Relaxed structures from a DFT study of the reaction AsH3(g) + Cl* → AsH2* + HCl(g) (exchange with a surface group; the molecule's H atom bonds to the surface group's Cl atom, and the rest of the molecule stays on the surface) at a surface Al atom on otherwise clean AlAs(110); a neighbouring As bears H

They can include metastable forms, forms that only their symmetry keeps from distorting, and reference structures, such as a clean host or a free molecule. Many lattices were held, and may come from another functional. Learned potentials proposed many of the starting structures, and made any amorphous part.

A slab (30 Al, 31 As, 1 Cl and 16 H atoms), relaxed in r2SCAN+rVV10 with the first 24 atoms held:
78
Lattice="12.0183 0 0 0 11.331 0 0 0 25" pbc="T T F"
H 0 0.912 6
H 4.006 0.912 6
H 8.012 0.912 6
H 2.003 3.366 6.041
H 6.009 3.366 6.041
H 10.015 3.366 6.041
H 0 6.578 6
H 4.006 6.578 6
H 8.012 6.578 6
H 2.003 9.031 6.041
H 6.009 9.031 6.041
H 10.015 9.031 6.041
Al 0 0 7.29
Al 4.006 0 7.29
Al 8.012 0 7.29
As 2.003 4.249 7.29
As 6.009 4.249 7.29
As 10.015 4.249 7.29
Al 0 5.665 7.29
Al 4.006 5.665 7.29
Al 8.012 5.665 7.29
As 2.003 9.915 7.29
As 6.009 9.915 7.29
As 10.015 9.915 7.29
Al 2.009 2.747 9.247
As -0.001 1.343 9.322
As 4.007 1.334 9.327
As 8.008 1.351 9.315
Al 6.001 2.758 9.266
Al 10.014 2.754 9.262
As 4.008 7.011 9.315
As 8.012 7.007 9.317
As 12.016 7.018 9.309
Al 2.007 8.429 9.269
Al 6.011 8.428 9.266
Al 10.009 8.429 9.265
As 6.01 4.147 11.305
As 10.01 4.141 11.302
As 2.004 4.165 11.26
Al 4.019 5.582 11.285
Al 8.009 5.579 11.288
Al 12.004 5.572 11.261
As 2.005 9.83 11.292
As 6.017 9.831 11.283
As 10.002 9.838 11.285
Al 12.016 11.247 11.3
Al 4.015 11.252 11.323
Al 8.004 11.272 11.299
Al 2.045 2.668 13.216
As 4.011 7.061 13.245
As 12.015 7.068 13.218
As -0.001 1.327 13.336
As 7.998 1.356 13.328
As 7.996 7.033 13.272
Al 9.994 8.467 13.35
As 4.027 1.28 13.351
Al 5.971 2.766 13.374
Al 10.012 2.755 13.369
Al 2.019 8.499 13.387
Al 6.007 8.507 13.381
Al 7.995 5.204 14.831
Al 11.802 5.303 14.797
Al 0.03 10.767 14.878
Al 7.989 10.805 14.869
Al 4.168 5.441 15
As 1.985 4.285 15.124
Al 4.012 11.128 15.36
As 6.022 4.012 15.522
As 9.968 3.991 15.533
As 2.026 9.639 15.516
As 10.01 9.645 15.497
As 6.006 9.664 15.508
H 1.972 3.379 16.331
Cl 4 6.758 17.14
As 3.795 1.267 17.333
H 5.285 1.331 17.615
H 4.787 5.923 17.735
H 3.607 0.064 18.246

A slab (30 Al, 31 As, 1 Cl and 16 H atoms), relaxed in r2SCAN+rVV10 with the first 24 atoms held:
78
Lattice="12.0183 0 0 0 11.331 0 0 0 25" pbc="T T F"
H 0 0.912 6
H 4.006 0.912 6
H 8.012 0.912 6
H 2.003 3.366 6.041
H 6.009 3.366 6.041
H 10.015 3.366 6.041
H 0 6.578 6
H 4.006 6.578 6
H 8.012 6.578 6
H 2.003 9.031 6.041
H 6.009 9.031 6.041
H 10.015 9.031 6.041
Al 0 0 7.29
Al 4.006 0 7.29
Al 8.012 0 7.29
As 2.003 4.249 7.29
As 6.009 4.249 7.29
As 10.015 4.249 7.29
Al 0 5.665 7.29
Al 4.006 5.665 7.29
Al 8.012 5.665 7.29
As 2.003 9.915 7.29
As 6.009 9.915 7.29
As 10.015 9.915 7.29
Al 2.006 2.754 9.249
As 4.01 1.344 9.317
As 8.011 1.349 9.314
As 12.017 1.346 9.315
Al 6.01 2.765 9.268
Al 10.013 2.763 9.268
As 0 7.011 9.317
As 4.007 7.004 9.327
As 8.01 7.009 9.319
Al 2.007 8.421 9.266
Al 6.007 8.421 9.263
Al 10.013 8.42 9.259
As 2.008 4.178 11.252
As 6.012 4.162 11.295
As 10.01 4.165 11.297
Al 4.022 5.597 11.323
Al 8.008 5.595 11.304
Al 12.01 5.588 11.294
As 2.005 9.815 11.3
As 6.019 9.809 11.295
As 10.003 9.818 11.285
Al 4.017 11.233 11.28
Al 12.012 11.231 11.273
Al 8.007 11.256 11.286
Al 2.008 2.705 13.211
As 4.034 1.351 13.277
As 8.007 1.372 13.28
As 11.995 1.361 13.262
As 0.004 7.03 13.28
As 4.012 6.992 13.334
As 8.01 7.009 13.327
Al 6.009 2.821 13.382
Al 10.004 2.802 13.368
Al 2.029 8.439 13.379
Al 5.996 8.437 13.374
Al 10.014 8.44 13.351
Al 0.004 10.849 14.802
Al 4.039 10.84 14.83
Al 8.009 10.854 14.824
Al 7.981 5.146 14.89
As 2.016 4.244 15.117
Al 11.862 5.414 15.082
Al 4.151 5.544 15.322
As 6.003 3.977 15.526
As 9.984 3.971 15.522
As 2.011 9.722 15.49
As 6.028 9.672 15.512
As 10.025 9.686 15.481
H 1.936 3.32 16.311
Cl 3.863 6.659 17.133
As 0.055 6.721 17.275
H 0.897 7.962 17.345
H 10.803 7.189 17.922
H 0.634 5.922 18.407

A slab (30 Al, 31 As, 1 Cl and 16 H atoms), relaxed in r2SCAN+rVV10 with the first 24 atoms held:
78
Lattice="12.0183 0 0 0 11.331 0 0 0 25" pbc="T T F"
H 0 0.912 6
H 4.006 0.912 6
H 8.012 0.912 6
H 2.003 3.366 6.041
H 6.009 3.366 6.041
H 10.015 3.366 6.041
H 0 6.578 6
H 4.006 6.578 6
H 8.012 6.578 6
H 2.003 9.031 6.041
H 6.009 9.031 6.041
H 10.015 9.031 6.041
Al 0 0 7.29
Al 4.006 0 7.29
Al 8.012 0 7.29
As 2.003 4.249 7.29
As 6.009 4.249 7.29
As 10.015 4.249 7.29
Al 0 5.665 7.29
Al 4.006 5.665 7.29
Al 8.012 5.665 7.29
As 2.003 9.915 7.29
As 6.009 9.915 7.29
As 10.015 9.915 7.29
Al 2.006 2.754 9.249
As 4.01 1.344 9.317
As 8.011 1.35 9.313
As 12.017 1.346 9.315
Al 6.009 2.765 9.268
Al 10.013 2.763 9.268
As 0 7.011 9.317
As 4.007 7.004 9.326
As 8.01 7.008 9.319
Al 2.007 8.421 9.266
Al 6.007 8.421 9.262
Al 10.012 8.42 9.259
As 2.007 4.178 11.253
As 6.011 4.162 11.294
As 10.01 4.165 11.296
Al 4.021 5.597 11.322
Al 8.008 5.594 11.304
Al 12.01 5.588 11.294
As 2.005 9.816 11.3
As 6.019 9.811 11.295
As 10.002 9.818 11.286
Al 4.017 11.233 11.28
Al 12.011 11.233 11.274
Al 8.007 11.257 11.285
Al 2.007 2.704 13.213
As 4.033 1.351 13.277
As 8.006 1.375 13.277
As 11.994 1.36 13.265
As 0.003 7.031 13.28
As 4.011 6.994 13.331
As 8.009 7.008 13.326
Al 6.008 2.822 13.382
Al 10.005 2.803 13.369
Al 2.028 8.441 13.381
Al 5.996 8.437 13.372
Al 10.013 8.44 13.351
Al 0 10.846 14.805
Al 4.037 10.838 14.829
Al 8.007 10.859 14.822
Al 7.98 5.146 14.89
As 2.018 4.247 15.117
Al 11.862 5.419 15.084
Al 4.154 5.547 15.318
As 6.002 3.976 15.528
As 9.985 3.973 15.524
As 2.008 9.724 15.491
As 6.028 9.672 15.51
As 10.019 9.685 15.48
H 1.938 3.327 16.315
Cl 3.879 6.67 17.126
As 0.083 6.715 17.281
H 0.916 7.962 17.349
H 10.845 7.158 17.97
H 0.703 5.908 18.384

A slab (30 Al, 31 As, 1 Cl and 16 H atoms), relaxed in r2SCAN+rVV10 with the first 24 atoms held:
78
Lattice="12.0183 0 0 0 11.331 0 0 0 25" pbc="T T F"
H 0 0.912 6
H 4.006 0.912 6
H 8.012 0.912 6
H 2.003 3.366 6.041
H 6.009 3.366 6.041
H 10.015 3.366 6.041
H 0 6.578 6
H 4.006 6.578 6
H 8.012 6.578 6
H 2.003 9.031 6.041
H 6.009 9.031 6.041
H 10.015 9.031 6.041
Al 0 0 7.29
Al 4.006 0 7.29
Al 8.012 0 7.29
As 2.003 4.249 7.29
As 6.009 4.249 7.29
As 10.015 4.249 7.29
Al 0 5.665 7.29
Al 4.006 5.665 7.29
Al 8.012 5.665 7.29
As 2.003 9.915 7.29
As 6.009 9.915 7.29
As 10.015 9.915 7.29
Al 2.007 2.751 9.248
As -0.001 1.343 9.319
As 4.007 1.336 9.322
As 8.009 1.349 9.313
Al 6.004 2.76 9.262
Al 10.014 2.758 9.264
As 0.001 7.019 9.309
As 4.007 7.005 9.327
As 8.012 7.01 9.316
Al 2.012 8.427 9.271
Al 6.007 8.424 9.265
Al 10.011 8.425 9.261
As 2.006 4.177 11.253
As 6.008 4.161 11.284
As 10.013 4.159 11.295
Al 4.019 5.598 11.323
Al 8.008 5.588 11.293
Al 12.01 5.588 11.273
As 2.006 9.812 11.309
As 6.018 9.813 11.294
As 10.003 9.823 11.287
Al 4.013 11.233 11.294
Al 12.017 11.233 11.285
Al 8.007 11.259 11.288
Al 2.026 2.701 13.214
As 4.033 1.33 13.287
As 12.011 1.349 13.289
As 8.001 1.371 13.288
As 4.01 6.99 13.335
As 8 7.006 13.305
As 0.002 7.065 13.251
Al 5.994 2.81 13.359
Al 10.01 2.775 13.356
Al 5.99 8.445 13.373
Al 2.049 8.464 13.409
Al 9.991 8.452 13.358
Al 11.835 5.269 14.811
Al 0.013 10.817 14.83
Al 8.009 10.835 14.821
Al 7.978 5.16 14.871
As 2.019 4.274 15.132
Al 4.026 10.977 15.051
Al 4.182 5.577 15.338
As 6.007 3.974 15.503
As 9.981 3.973 15.53
As 2.004 9.686 15.527
As 6.034 9.658 15.492
As 10.016 9.673 15.488
H 1.818 3.344 16.306
Cl 3.994 6.662 17.159
As 4.261 0.955 17.281
H 5.615 1.457 17.684
H 3.44 2.129 17.745
H 3.995 0.036 18.442
